{"compound": "LaAg3Si2", "space_group": "C2/m", "method": "r2SCAN meta-GGA", "silicon 3p occupation number per atom": 3.2, "occupied Si 3p band centre relative to EF [eV]": -2.81}
{"compound": "Pd5Pt6Ga", "space_group": "Immm", "method": "r2SCAN meta-GGA", "lightness in the CIE L*a*b* color space": 88, "CIE a*": 0.00, "CIELAB b*": 5, "C*ab": 5}
{"compound": "Ag2HgSCl2", "space_group": "Cmc21", "method": "HSE06 hybrid DFT", "calculated smallest direct gap [eV]": 2.94, "calculated band gap including spin-orbit coupling [eV]": 2.48, "calculated minimum direct band gap with spin-orbit coupling [eV]": 2.93}
{"compound": "Ba2NbOS3", "space_group": "Immm", "method": "r2SCAN meta-GGA", "bulk modulus [GPa]": 74}
{"compound": "Sc4Cu3Zn", "space_group": "Pmmm", "method": "r2SCAN meta-GGA", "elastic tensor component C11 [GPa]": 136, "elastic tensor component C12 [GPa]": 70.6, "elastic tensor component C13 [GPa]": 70.8, "elastic tensor component C22 [GPa]": 162, "elastic tensor component C23 [GPa]": 43.2, "elastic tensor component C33 [GPa]": 162}
{"compound": "Pd8Ga2Ge", "space_group": "Immm", "method": "r2SCAN meta-GGA", "average volume per atom [A^3/atom]": 15.0}
{"compound": "Yb3InC", "space_group": "Pm-3m", "method": "r2SCAN meta-GGA", "net spin moment [μB per atom]": 0.43}
{"compound": "Sr2BiAlO6", "space_group": "Fm-3m", "method": "r2SCAN shifted to the HSE06 gap", "static index of refraction (electronic only)": 2.01, "optical permittivity ε_opt": 4.02, "refractive index at a wavelength of 589 nm": 2.09, "absorption threshold for vertical transitions at α = 1 μm⁻¹ [eV]": 2.69, "calculated excess of the optical onset over the energy gap [eV]": 0.81, "absorption threshold for vertical transitions at α = 10 μm⁻¹ [eV]": 3.63}
{"compound": "La3IrAu", "space_group": "Cmcm", "method": "r2SCAN meta-GGA", "absorptive part of the interband relative permittivity at 0.5 eV": 72, "absorptive part of the interband relative permittivity at 0.75 eV": 54, "absorptive part of the interband relative permittivity at 1 eV": 39, "absorptive part of the interband relative permittivity at 1.25 eV": 29, "absorptive part of the interband relative permittivity at 1.5 eV": 25, "absorptive part of the interband relative permittivity at 2 eV": 13}
{"compound": "SrPdIn2", "space_group": "Cmcm", "method": "r2SCAN meta-GGA", "unscreened plasma frequency [eV]": 4.29, "rms Fermi velocity ⟨v_F²⟩^(1/2) [×10⁵ m/s]": 6.47, "resistivity–mean free path product (ρλ) [×10⁻¹⁶ Ω m²]": 18.6, "lowest Drude plasma frequency [eV]": 3.85, "max. plasma freq. [eV]": 4.75, "figure of merit ρλ along the optimal transport axis [×10⁻¹⁶ Ω m²]": 15.8}
{"compound": "Na2CaPuCl8", "space_group": "P2/m", "method": "r2SCAN+U", "mean atoms-in-molecules (AIM) charge on Na [e]": 0.89, "mean atoms-in-molecules (AIM) charge on Ca [e]": 1.61, "mean atoms-in-molecules (AIM) charge on Pu [e]": 2.32, "mean atoms-in-molecules (AIM) charge on Cl [e]": -0.71}
{"compound": "C9H16O4", "space_group": "P-1", "method": "r2SCAN+rVV10", "shortest H–O distance [angstrom]": 0.98, "shortest C–H distance [angstrom]": 1.09, "shortest C–O distance [angstrom]": 1.22}